DFT results

EuHfO3 (Pm-3m) was studied in r²SCAN+U, with Eu²⁺ and U = 5 eV, where its r2SCAN+U band gap including 4f electrons equals 2.91 eV.
Within r²SCAN+U, with Eu²⁺ and U = 5 eV, SrEu(SO3)2 (Pm, no. 6) is found to have a r2SCAN+U band gap including 4f electrons of 3.25 eV.
Within r²SCAN+U, with Eu²⁺ and U = 5 eV, EuF2 (europium difluoride) (P4/nmm, no. 129) is found to have a r2SCAN+U band gap including 4f electrons of 2.73 eV.
Within r²SCAN+U, with Eu²⁺ and U = 5 eV, Eu2PO3N (C2/m, no. 12) is found to have a r2SCAN+U band gap including 4f electrons of 2.71 eV.